rev-vdW-DF2 predicts that the reaction H2* + F* → HF* + H* on Ir(111) precovered with 7.8 F per nm² (1.03 nm² cell) (remark: this method missed its lab check on clean surfaces' barriers; it binds differently on the clean surface; the clean surface's value is doubtful) has an energy of the transition state less that on the clean surface, both relative to the gas of -0.43 eV.
r2SCAN+rVV10 gives the reaction H2(g) + Cl* → H* + HCl(g) (exchange with a surface group; the two bonds swap partners) at a surface Si atom that is rebonded to a step on Cl-terminated Si(001)-(2×1) with rebonded SB steps (surface cell area 4.73 nm²) (remark: not checked against measurements) an activation barrier (from the adsorbed state) of 1.99 eV, a transition-state energy (relative to the separated reactants) of 1.90 eV and a reverse barrier (from the adsorbed products) of 1.07 eV.
PBEsol ΔSCF on r2SCAN+rVV10 geometries predicts that a surface As atom (bonded to 3 In; level with the surface's top heavy atom; one of 6 alike) of clean (110) surface of InAs (remark: its calibration, in a metal, may not carry over) has a core-level As 3d5/2 binding energy (from the vacuum level, calibrated to one measured line) of 45.33 eV.
RPBE//rev-vdW-DF2 gives SiH3Br* → SiH3* + Br* on the Si-terminated tetragonal MoSi2(112) surface an energy of the transition state relative to the gas-phase reactant of 0.53 eV.
PBEsol on HSE06 geometries gives the nitrogen-nitrogen pair (NO–NO) in wurtzite zinc oxide (P63mc, No. 186) (charge +1, spin 1/2, about C1 symmetry, nucleus: Zn with 3 O at 1.91 to 1.93 Å and 1 N at 2.10 Å, 2.1 Å from the atom with the most spin) (remark: this charge is never the stable one; the isotropic part lacks core polarization) an isotropic ⁶⁷Zn hyperfine coupling a of 16.5 MHz and an axial ⁶⁷Zn hyperfine coupling b (A∥ = a + 2b) of 3.14 MHz.
HSE06 on r2SCAN geometries (VASP) predicts that thallium occupying the silicon site at a triple Shockley fault with (5,3) stacking on the (0001) plane of hexagonal silicon carbide (SiC) (P63mc, No. 186) (4H, Zhdanov symbol read toward the Si-face, q = -1, referenced to its hexagonal site in bulk on the low-energy side of the polar stacking fault) (remark: not checked against measurements; uncertain by about 0.01 eV from the potential step across the fault) has a site energy (0.9 Å from the fault's middle towards the anion face, in cubic stacking) of 0.131 eV and a site energy (1.6 Å from the fault's middle towards the cation face, in hexagonal stacking) of 0.052 eV.
DFT (PBEsol) predicts that the asymmetric 43° (-6 4 2 11)/(3 -2 -1 -1) grain boundary in hcp Ru (remark: not checked against measurements) has a grain boundary energy of 2.32 J/m².
scalar-relativistic ωB97M-V gives the Sn + Os system (two neutral atoms in free space) (lowest electronic state found, head-on collision, vs. center-of-mass energy) (remark: not checked against measurements) a distance of closest approach (at 300 eV) of 0.995 Å, a distance of closest approach (at 1000 eV) of 0.748 Å and a distance of closest approach (at 3000 eV) of 0.552 Å.
HSE06-D3//r2SCAN+rVV10 predicts that SiMe4 adsorbed on bare α-quartz SiO2(0001), closed by siloxane bridges (molecular adsorbate, areal density 0.70 nm⁻²) (remark: not checked against measurements) has an adsorption energy (negative if bound) of -0.40 eV.
r2SCAN+rVV10 predicts that a gain peak (mostly the bend of NH bonded to Hf and Si) in the infrared difference spectrum (after less before, reacting groups only, field normal to the surface, 20 cm-1 line width) of the step N-H* + Hf(MeCp)2Me(OMe) → N-Hf(MeCp)2(OMe)* + CH4 on (0001) face of beta-Si3N4 carrying 6.0 NH2 sites and 6.0 NH sites per nm² (1.5 nm² supercell) (remark: such values missed their lab check in r2SCAN+rVV10; the product may have lower forms) has a harmonic wavenumber of 1096 cm-1.
DFT (PBEsol) predicts that interstitial N at the coincidence interface of tetragonal WSi2(110) with N-terminated TiN(111) (solute coverage 1 atom per 0.71 nm², 4:9 coincidence cell, 0.2° rotation, TiN strained 1.2% and 0.4%) (remark: not checked against measurements; an idealized interface, with no sites tried inside the TiN) has a segregation energy from an interstitial site in bulk WSi2 (negative if bound) (most stable site) of -3.41 eV.
RPBE//rev-vdW-DF2 gives the surface reaction chain-C6(ads) → CCCC(ads) + C2(ads) on the (110) surface of RhAl terminated by Al and Rh (chain-C6: a chain of bare carbon atoms) an activation barrier from the adsorbed reactant of 1.87 eV.
r2SCAN meta-GGA predicts that an O atom (bonded to 1 In, 2 Ga and 1 Zn; 3.89 Å from the defect) at interstitial H (charge -1; as a hydroxyl; nearest metals Ga at 2.3 Å, In at 2.4 Å, Ga at 2.6 Å, Zn at 2.6 Å and In at 2.6 Å) in amorphous In-Ga-Zn oxide (In:Ga:Zn = 1:2:1) (remark: not checked against measurements; a learned potential made the glass; metals trap two of the electrons, and in HSE06 such forms are almost never as stable as charge +1; includes a lasting rearrangement of the glass; without the cell's charged background, about 0.2 eV higher per unit of positive charge; with the core hole its sign may differ) has an initial-state O 1s binding-energy shift (relative to its element's mean in the defect-free film) of 0.11 eV and an initial-state O 1s binding-energy shift (relative to the same atom without the defect) of -0.04 eV.
r2SCAN meta-GGA gives substitutional zinc (ZnGe) in diamond-cubic germanium (expt. lattice, Q = -2) a Bader charge of Ge (mean over 4 atoms 2.4 Å from the defect's centre) of -0.05 e and a Bader charge of Ge (mean over 11 atoms 4.0 Å from the defect's centre) of -0.01 e.
CCSD(T)//ωB97X-D3(BJ) gives gas-phase In(O2CH)⁺ production via e⁻ + In(O2CH)2 → In(O2CH)⁺ + O2CH + 2e⁻ (remark: not checked against measurements) a thermochemical threshold energy at 0 K of 11.43 eV.
r2SCAN meta-GGA predicts that an O atom (bonded to 1 In and 2 Ga; 3.32 Å from the defect) at interstitial H (charge -1; as a hydroxyl; nearest metals Ga at 2.5 Å, In at 2.6 Å, Ga at 2.7 Å, Ga at 3.0 Å and Ga at 3.1 Å) in amorphous indium-gallium oxide (1:5 In:Ga) (remark: such values missed their lab check; a learned potential made the glass; metals trap two of the electrons, and in HSE06 such forms are almost never as stable as charge +1) has a quadrupole coupling C_Q of ¹⁷O of 4.42 MHz and a field-gradient asymmetry η of 0.82.